Computed values

## BaGa in No. 166
r²SCAN+rVV10 results
ρ<sub>calc</sub>: 4.46 g/cm³
decomposition energy (negative if stable): 18 meV per atom
cohesive energy of the solid: 3.11 eV atom⁻¹
Fermi-level density of states: 0.31 per eV per atom

## RbSbF6 in R-3
r²SCAN+rVV10 results
ρ<sub>calc</sub>: 4.35 g/cm³
decomposition energy (negative if stable): -271 meV per atom
cohesive energy of the solid: 3.95 eV atom⁻¹

## L12 ScAl3 in Pm-3m, no spin
r2SCAN results
ρ<sub>calc</sub>: 3.06 g/cm³
cohesive energy of the solid: 4.18 eV atom⁻¹
Fermi-level density of states: 0.297 per eV per atom
observed: ScAl3 (Pm-3m): density 3.032 g/cm³ (X-ray density)

## Cr<sub>5</sub>S<sub>8</sub> in No. 12
r2SCAN results
ρ<sub>calc</sub>: 3.80 g/cm³
decomposition energy (negative if stable): 29 meV per atom
cohesive energy of the solid: 4.13 eV atom⁻¹
Fermi-level density of states: 0.20 per eV per atom

## Ge<sub>3</sub>VS<sub>8</sub>F<sub>48</sub> in No. 2
r²SCAN+rVV10 results
ρ<sub>calc</sub>: 2.85 g/cm³
decomposition energy (negative if stable): 7 meV per atom
cohesive energy of the solid: 3.54 eV atom⁻¹

## Bi<sub>6</sub>SbO<sub>12</sub> in No. 148
PBEsol results
ρ<sub>calc</sub>: 9.14 g/cm³
decomposition energy (negative if stable): 38 meV per atom
Fermi-level density of states: 0.49 per eV per atom

## ZrAl3-type Pd3In in I4/mmm
r2SCAN results
ρ<sub>calc</sub>: 11.28 g/cm³
decomposition energy (negative if stable): -23 meV per atom
cohesive energy of the solid: 4.18 eV atom⁻¹
Fermi-level density of states: 0.19 per eV per atom

## Li<sub>4</sub>Fe<sub>5</sub>Ti<sub>2</sub>O<sub>12</sub> in No. 4
r²SCAN+U results
ρ<sub>calc</sub>: 4.44 g/cm³
decomposition energy (negative if stable): 56 meV per atom

## Cd<sub>2</sub>Ga<sub>2</sub>Se<sub>5</sub> in No. 160
r²SCAN+rVV10 results
ρ<sub>calc</sub>: 5.56 g/cm³
decomposition energy (negative if stable): 184 meV per atom
cohesive energy of the solid: 3.02 eV atom⁻¹
Fermi-level density of states: 0.15 per eV per atom

## LiGeSbSe<sub>3</sub> in No. 31
r²SCAN+rVV10 results
ρ<sub>calc</sub>: 5.30 g/cm³

## SrNiAl<sub>4</sub> in No. 63
r2SCAN results
ρ<sub>calc</sub>: 3.79 g/cm³
decomposition energy (negative if stable): 76 meV per atom
cohesive energy of the solid: 3.83 eV atom⁻¹
Fermi-level density of states: 0.32 per eV per atom

## aluminium in No. 225
r2SCAN results
ρ<sub>calc</sub>: 2.82 g/cm³
cohesive energy of the solid: 3.59 eV atom⁻¹
Fermi-level density of states: 0.372 per eV per atom
observed: density 2.7 g/cm³ (cubic, 293 K), cohesive energy 3.39 eV per atom (sublimation energy)

## pyrochlore Mn<sub>2</sub>In<sub>2</sub>O<sub>7</sub>
r²SCAN+U results
ρ<sub>calc</sub>: 6.50 g/cm³
decomposition energy (negative if stable): -26 meV per atom

## IrO2 in P42/mnm
r2SCAN results
ρ<sub>calc</sub>: 11.70 g/cm³
cohesive energy of the solid: 5.22 eV atom⁻¹
Fermi-level density of states: 0.469 per eV per atom
observed: density 11.66 g/cm³ (tetragonal), cohesive energy 4.6736 eV per atom (tetragonal, 0 K)

## Ti<sub>5</sub>Mo<sub>3</sub> in No. 25
r2SCAN results
ρ<sub>calc</sub>: 6.69 g/cm³
decomposition energy (negative if stable): 60 meV per atom
cohesive energy of the solid: 5.07 eV atom⁻¹
Fermi-level density of states: 1.42 per eV per atom

## BeNi7C32O32 in R3
r²SCAN+rVV10 results
ρ<sub>calc</sub>: 1.92 g/cm³
decomposition energy (negative if stable): 470 meV per atom
cohesive energy of the solid: 5.84 eV atom⁻¹